At the r²SCAN+rVV10 level, O-deficient, Ba-doped monoclinic Hf0.5Zr0.5O2 (P21/c), 3.12% of cation sites holding Ba and 1.56% of O sites empty for charge neutrality (clamped to the polar phase's (001) plane at +2% biaxial strain, in its own lowest orientation, one quasi-random Zr16Hf15BaO63 cell) shows an effective coordination number of Ba of 5.8, a mean bond length of Ba of 2.535 Å, an effective coordination number of Hf of 6.6, a mean bond length of Hf of 2.121 Å, an effective coordination number of Zr of 6.6 and a mean bond length of Zr of 2.137 Å. At the r²SCAN+rVV10 level, perovskite SrTiO3 with 4 Sr replaced by Ba in a supercell of 8 formula units (one quasi-random cell, (110) film at +2% biaxial strain, space group Cc) (remark: not checked against measurements; for one orientation of the dopants) shows an effective coordination number of Ba of 11.8, a largest displacement of Ba from its ideal site of 0.11 Å, a mean bond length of Ti of 1.948 Å, a shortest bond of Ti of 1.858 Å, an effective coordination number of Ti of 5.2 and a largest displacement of Ti from its ideal site of 0.21 Å. At the r²SCAN+rVV10 level, ZrO2 in the tetragonal P42/nmc structure with Ba replacing 6.25% of the cations, charge-balanced by vacancies on 3.12% of the O sites (stress-free, one quasi-random Zr30Ba2O62 cell) (remark: the tetragonal cell is distorted, and is tetragonal only on average) shows an effective coordination number of Ba of 8.2, a mean bond length of Ba of 2.648 Å, an effective coordination number of Zr of 6.6, a mean bond length of Zr of 2.148 Å, an effective coordination number of O of 3.3 and a mean bond length of O of 2.153 Å. According to r²SCAN+rVV10, polar o-HfO2 with 3.12% of the cations replaced by Ba and 1.56% of the O sites left vacant as compensation ((001) film at 0% biaxial strain, one quasi-random Hf31BaO63 cell) has an effective coordination number of Ba of 6.9, a mean bond length of Ba of 2.590 Å, an effective coordination number of Hf of 6.7, a mean bond length of Hf of 2.129 Å, an effective coordination number of O of 3.3 and a mean bond length of O of 2.129 Å. According to r²SCAN+rVV10, Ba:HfO2 in the antipolar Pbca phase, 3.12 cation% Ba, with compensating V_O on 1.56% of O sites (stress-free, one quasi-random Hf31BaO63 cell) has an effective coordination number of Ba of 7.3, a mean bond length of Ba of 2.612 Å, an effective coordination number of Hf of 6.7, a mean bond length of Hf of 2.130 Å, an effective coordination number of O of 3.3 and a mean bond length of O of 2.129 Å. According to r²SCAN+rVV10, a perovskite superlattice with SrTiO3 and BaTiO3 layered parallel to the (110) plane (2 and 2 cation planes in turn, stress-free, space group Pc) (remark: not checked against measurements) has an effective coordination number of Ba of 11.9, a largest displacement of Ba from its ideal site of 0.07 Å, a mean bond length of Ti of 1.954 Å, a shortest bond of Ti of 1.869 Å, an effective coordination number of Ti of 5.6 and a largest displacement of Ti from its ideal site of 0.14 Å. According to r²SCAN+rVV10, HfO2 in the tetragonal P42/nmc structure with Ba replacing 9.38% of the cations, charge-balanced by vacancies on 4.69% of the O sites (stress-free, one quasi-random Hf29Ba3O61 cell) (remark: the tetragonal cell is distorted, and is tetragonal only on average) has an effective coordination number of Ba of 7.6, a mean bond length of Ba of 2.608 Å, an effective coordination number of Hf of 6.5, a mean bond length of Hf of 2.130 Å, an effective coordination number of O of 3.2 and a mean bond length of O of 2.136 Å. At the r²SCAN+rVV10 level, O-deficient, Ba-doped monoclinic ZrO2 (P21/c), 3.12% of cation sites holding Ba and 1.56% of O sites empty for charge neutrality (clamped to the polar phase's (111) plane at +2% biaxial strain, in its own lowest orientation, one quasi-random Zr31BaO63 cell) shows an effective coordination number of Ba of 6.3, a mean bond length of Ba of 2.586 Å, an effective coordination number of Zr of 6.6, a mean bond length of Zr of 2.138 Å, an effective coordination number of O of 3.3 and a mean bond length of O of 2.136 Å. According to r²SCAN+rVV10, O-deficient, Ba-doped monoclinic Hf0.5Zr0.5O2 (P21/c), 6.25% of cation sites holding Ba and 3.12% of O sites empty for charge neutrality (clamped to the polar phase's (111) plane at -2% biaxial strain, in its own lowest orientation, one quasi-random Hf15Zr15Ba2O62 cell) has an effective coordination number of Ba of 6.1, a mean bond length of Ba of 2.569 Å, an effective coordination number of Hf of 6.4, a mean bond length of Hf of 2.111 Å, an effective coordination number of Zr of 6.2 and a mean bond length of Zr of 2.125 Å. According to r²SCAN+rVV10, a perovskite superlattice with SrTiO3 and BaTiO3 layered parallel to the (110) plane (3 and 1 cation planes in turn, stress-free, space group Pm) (remark: not checked against measurements) has an effective coordination number of Ba of 12.0, a largest displacement of Ba from its ideal site of 0.05 Å, a mean bond length of Ti of 1.952 Å, a shortest bond of Ti of 1.882 Å, an effective coordination number of Ti of 5.8 and a largest displacement of Ti from its ideal site of 0.11 Å. At the r²SCAN+rVV10 level, (Ba, Mo) co-doped monoclinic HfO2 (P21/c) with 6.25% Ba and 6.25% Mo on the cation sites (stress-free, one quasi-random Hf28Ba2Mo2O64 cell) shows an effective coordination number of Ba of 6.5, a mean bond length of Ba of 2.496 Å, an effective coordination number of Hf of 6.3, a mean bond length of Hf of 2.115 Å, an effective coordination number of Mo of 5.2 and a mean bond length of Mo of 1.893 Å. At the r²SCAN+rVV10 level, perovskite SrHfO3 with 4 Sr replaced by Ba in a supercell of 8 formula units (one quasi-random cell, stress-free, space group Pmm2) (remark: not checked against measurements) shows an effective coordination number of Ba of 10.8, a largest displacement of Ba from its ideal site of 0.06 Å, a mean bond length of Hf of 2.079 Å, a shortest bond of Hf of 2.060 Å, an effective coordination number of Hf of 6 and a largest displacement of Hf from its ideal site of 0.03 Å. At the r²SCAN+rVV10 level, O-deficient, Ba-doped monoclinic Hf0.5Zr0.5O2 (P21/c), 6.25% of cation sites holding Ba and 3.12% of O sites empty for charge neutrality (stress-free, one quasi-random Hf15Zr15Ba2O62 cell) shows an effective coordination number of Ba of 5.8, a mean bond length of Ba of 2.569 Å, an effective coordination number of Hf of 6.6, a mean bond length of Hf of 2.123 Å, an effective coordination number of Zr of 6.5 and a mean bond length of Zr of 2.136 Å. According to r²SCAN+rVV10, polar o-ZrO2 with 6.25% of the cations replaced by Ba and 3.12% of the O sites left vacant as compensation ((111) film at -2% biaxial strain, one quasi-random Zr30Ba2O62 cell) has an effective coordination number of Ba of 6.8, a mean bond length of Ba of 2.596 Å, an effective coordination number of Zr of 6.5, a mean bond length of Zr of 2.126 Å, an effective coordination number of O of 3.2 and a mean bond length of O of 2.127 Å. At the r²SCAN+rVV10 level, a perovskite superlattice with SrTiO3 and BaZrO3 layered parallel to the (110) plane (1 and 1 cation planes in turn, stress-free, space group Fmm2) (remark: not checked against measurements) shows an effective coordination number of Ba of 11.5, a largest displacement of Ba from its ideal site of 0.09 Å, a mean bond length of Zr of 2.085 Å, a shortest bond of Zr of 2.050 Å, an effective coordination number of Zr of 6 and a largest displacement of Zr from its ideal site of 0.07 Å.